PBEsol predicts that BeZn2S3 (beryllium zinc sulfide) (space group Imm2, #44) has a static dielectric constant of 8.6.

r²SCAN predicts that Cs2AgRhCl6 (cesium silver rhodium chloride) (space group P-3m1, #164) (+2% isotropic strain within the (10-10) plane) has a static dielectric constant of 6.3.

PBEsol predicts that Rb2CdF2Cl2 (space group I4/mmm, #139) (external pressure of 3 GPa) has a static dielectric constant of 6.1.

r²SCAN predicts that Ag4Zn2Si2Se3S5 (space group P1) has a static dielectric constant of 9.1.

r²SCAN gives Cs4AuCuAs2 (cesium gold copper arsenide) (space group C2/m, #12) (remark: doubtful) a static dielectric constant of 12.3.

PBEsol gives Ba4RhAsCl2 (space group P2/m, #10) (remark: doubtful) a static dielectric constant of 26.8.

PBEsol gives magnesium monoxide (MgO) (space group P42/mnm, #136) a static dielectric constant of 5.7. In experiments on MgO (Fm-3m), the static permittivity is 9.64.

r²SCAN gives RbO2Cl (space group Cmcm) (+1% biaxial strain in the (001) plane, other dimensions held) a static dielectric constant of 5.7.

r²SCAN gives NaBaSrO6I (space group R3, #146) a static dielectric constant of 7.9.

PBEsol predicts that Sr4As2BrI (space group R-3m) has a static dielectric constant of 12.6.

PBEsol predicts that SrPb5Te6 (strontium lead telluride) (space group C2/m, #12) (remark: doubtful) has a static dielectric constant of 93.2.

r²SCAN predicts that Rb3ClBr2 (space group Immm, #71) has a static dielectric constant of 4.9.

PBEsol predicts that ordered In0.2Al0.8Sb (space group Imm2, #44) (-1.5% isotropic strain within the (001) plane) (remark: doubtful) has a static dielectric constant of 14.1.

PBEsol gives Fr2Cs3RbH6 (francium cesium rubidium hydride) (space group Cm, #8) a static dielectric constant of 10.4.

PBEsol predicts that cesium bisulfide (CsHS) (space group P21/m, #11) has a static dielectric constant of 13.0.

r²SCAN gives Fr2NaGaF6 (francium sodium gallium fluoride) (space group Fm-3m, #225) a static dielectric constant of 7.9.

PBEsol predicts that KLiPdCl6 (potassium lithium palladium chloride) (space group P312, #149) (-2.4% isotropic strain within the (11-20) plane) has a static dielectric constant of 6.4.

PBEsol gives ordered MgS0.2Te0.8 (space group I-4m2, #119) a static dielectric constant of 8.0.

PBEsol predicts that NaTlCu2Te2 (sodium thallium copper telluride) (space group P-3m1, #164) (remark: doubtful) has a static dielectric constant of 19.5.

r²SCAN gives Fr2TiCl6 (francium titanium chloride) (space group Fm-3m, #225) a static dielectric constant of 5.9.

PBEsol gives Cs2LiTlCl6 (cesium lithium thallium chloride) (space group Fm-3m, #225) a static dielectric constant of 14.0.

PBEsol gives KBrF2 (space group C2/m, #12) a static dielectric constant of 5.5.

r2SCAN+D3(BJ) predicts that BaB2GeO6 (space group R-3, #148) (ε_[0001] = -1.5%, uniaxial) has a static dielectric constant of 9.7.

PBEsol gives AgPO3 (space group C2/m) (remark: doubtful) a static dielectric constant of 10.3.